{"compound": "ZrO2:Mg (Pca2₁, 3.12% cation-site substitution, 1.56% of O sites vacant for charge balance)", "system": "(001) film at +3% biaxial strain, one quasi-random Zr31MgO63 cell", "method": "r2SCAN+rVV10", "effective number of nearest neighbors of Mg": 5.0, "average bond length of Mg [Å]": 2.080, "effective number of nearest neighbors of Zr": 6.3, "average bond length of Zr [Å]": 2.152, "effective number of nearest neighbors of O": 3.2, "average bond length of O [Å]": 2.151}
{"compound": "Mg-doped m-Hf0.5Zr0.5O2 (P21/c), 3.12 cat% Mg, with 1.56% compensating O vacancies", "system": "stress-free, one quasi-random Zr16Hf15MgO63 cell", "method": "r2SCAN+rVV10", "effective number of nearest neighbors of Mg": 5.8, "average bond length of Mg [Å]": 2.121, "effective number of nearest neighbors of Hf": 6.7, "average bond length of Hf [Å]": 2.124, "effective number of nearest neighbors of Zr": 6.6, "average bond length of Zr [Å]": 2.137}
{"compound": "layered hexagonal ZnO (layers constrained to be planar) with 50% of the cations replaced by Mg atoms that fill adjacent basal planes one after another", "system": "stress-free, Zn24Mg24O48 cell", "method": "r2SCAN+rVV10", "effective number of nearest neighbors of Mg": 4.9, "average bond length of Mg [Å]": 2.031, "effective number of nearest neighbors of Zn": 4.7, "average bond length of Zn [Å]": 2.042, "effective number of nearest neighbors of O": 4.8, "average bond length of O [Å]": 2.037}
{"compound": "HfO2:Mg (Pca2₁, 3.12% cation-site substitution, 1.56% of O sites vacant for charge balance)", "system": "(111) film at 0% biaxial strain, one quasi-random Hf31MgO63 cell", "method": "r2SCAN+rVV10", "effective number of nearest neighbors of Mg": 5.6, "average bond length of Mg [Å]": 2.106, "effective number of nearest neighbors of Hf": 6.7, "average bond length of Hf [Å]": 2.128, "effective number of nearest neighbors of O": 3.4, "average bond length of O [Å]": 2.127}
{"compound": "Hf0.5Zr0.5O2:Mg (Pca2₁, 3.12% cation-site substitution, 1.56% of O sites vacant for charge balance)", "system": "(111) film at +2% biaxial strain, one quasi-random Zr16Hf15MgO63 cell", "method": "r2SCAN+rVV10", "effective number of nearest neighbors of Mg": 5.3, "average bond length of Mg [Å]": 2.119, "effective number of nearest neighbors of Hf": 6.6, "average bond length of Hf [Å]": 2.138, "effective number of nearest neighbors of Zr": 6.5, "average bond length of Zr [Å]": 2.151}
{"compound": "wurtzite ZnO containing 75 at.% magnesium relative to total cations", "system": "stress-free, one quasi-random Mg36Zn12O48 cell", "method": "r2SCAN+rVV10", "effective number of nearest neighbors of Mg": 4.0, "average bond length of Mg [Å]": 1.966, "effective number of nearest neighbors of Zn": 4.0, "average bond length of Zn [Å]": 1.978, "effective number of nearest neighbors of O": 4.0, "average bond length of O [Å]": 1.969}
{"compound": "rock-salt MgO with 2 Be for Mg in 16 formula units", "system": "one quasi-random cell, (111) film clamped to the lattice of VN, space group P1", "method": "r2SCAN+rVV10", "remark": "not checked against measurements", "effective number of neighbours coordinating magnesium": 5.9, "largest deviation of Mg from its ideal lattice site [Å]": 0.10, "largest deviation of O from its ideal lattice site [Å]": 0.18}
{"compound": "Mg/W co-substituted Hf0.5Zr0.5O2 (monoclinic, P21/c) with cation fractions of 3.12% and 3.12%, respectively", "system": "stress-free, one quasi-random Hf15Zr15MgWO64 cell", "method": "r2SCAN+rVV10", "effective number of nearest neighbors of Mg": 6.1, "average bond length of Mg [Å]": 2.139, "effective number of nearest neighbors of Hf": 6.7, "average bond length of Hf [Å]": 2.126, "effective number of nearest neighbors of Zr": 6.7, "average bond length of Zr [Å]": 2.136}
{"compound": "magnesium-doped anatase TiO2 (8 f.u. cell, 1 Ti → Mg, 1 additional Mg inserted interstitially)", "system": "lowest arrangement found, stress-free, space group P1", "method": "r2SCAN+rVV10", "remark": "not checked against measurements", "effective number of neighbours coordinating magnesium": 5.4, "largest deviation of O from its ideal lattice site [Å]": 0.16}
{"compound": "Hf0.5Zr0.5O2:Mg (Pca2₁, 6.25% cation-site substitution, 3.12% of O sites vacant for charge balance)", "system": "(001) film at -2% biaxial strain, one quasi-random Hf15Zr15Mg2O62 cell", "method": "r2SCAN+rVV10", "effective number of nearest neighbors of Mg": 5.2, "average bond length of Mg [Å]": 2.058, "effective number of nearest neighbors of Hf": 6.7, "average bond length of Hf [Å]": 2.109, "effective number of nearest neighbors of Zr": 6.6, "average bond length of Zr [Å]": 2.128}
{"compound": "charge-compensated Mg-doped HfO2, space group Pbcn (No. 60), 6.25% cation-site doping, 3.12% of O sites vacant", "system": "stress-free, one quasi-random Hf30Mg2O62 cell", "method": "r2SCAN+rVV10", "effective number of nearest neighbors of Mg": 4.9, "average bond length of Mg [Å]": 2.036, "effective number of nearest neighbors of Hf": 5.7, "average bond length of Hf [Å]": 2.076, "effective number of nearest neighbors of O": 2.9, "average bond length of O [Å]": 2.076}
{"compound": "ZrO2:Mg (Pca2₁, 3.12% cation-site substitution, 1.56% of O sites vacant for charge balance)", "system": "stress-free, one quasi-random Zr31MgO63 cell", "method": "r2SCAN+rVV10", "effective number of nearest neighbors of Mg": 5.5, "average bond length of Mg [Å]": 2.106, "effective number of nearest neighbors of Zr": 6.7, "average bond length of Zr [Å]": 2.143, "effective number of nearest neighbors of O": 3.4, "average bond length of O [Å]": 2.141}
{"compound": "monoclinic (P21/c) ZrO2 with Mg on 6.25% of the cation sites and compensating vacancies on 3.12% of the O sites", "system": "clamped to the polar phase's (001) plane at 0% biaxial strain, in its own lowest orientation, one quasi-random Zr30Mg2O62 cell", "method": "r2SCAN+rVV10", "effective number of nearest neighbors of Mg": 5.7, "average bond length of Mg [Å]": 2.111, "effective number of nearest neighbors of Zr": 6.6, "average bond length of Zr [Å]": 2.133, "effective number of nearest neighbors of O": 3.4, "average bond length of O [Å]": 2.133}